rev-vdW-DF2 run on ScGe₂SbTe₅ in P3m1, No. 156, -1% biaxial strain in the (0001) plane finished: volume per atom = 28.8 Å³ per atom